| Crystal | Case | Method | Remark | Initial-state Hf 4f binding-energy shift caused by the defect (one atom 2.0 Å from the defect's centre) [eV] | Initial-state O 1s binding-energy shift caused by the defect (one atom 2.2 Å from the defect's centre) [eV] | Initial-state Hf 4f binding-energy shift caused by the defect (one atom 2.3 Å from the defect's centre) [eV] | Initial-state O 1s binding-energy shift caused by the defect (one atom 2.3 Å from the defect's centre) [eV] | Initial-state O 1s binding-energy shift caused by the defect (one atom 2.7 Å from the defect's centre) [eV] | Initial-state Si 2p binding-energy shift caused by the defect (one atom 2.8 Å from the defect's centre) [eV] |
|---|---|---|---|---|---|---|---|---|---|
| HfO2/SiO2 on Si(110) | interstitial H (charge -1; 0.6 Å into the amorphous SiO2 from the SiO2/HfO2 interface nearest the channel's lower face; nearest its centre are H at 0.0 Å, Hf at 2.0 Å and O at 2.2 Å) in a stack | PBEsol on HSE06 geometries | atoms' shifts narrowly missed their lab check; one small model of the interface | -0.43 | -0.06 | -0.22 | -0.75 | -0.33 | -0.42 |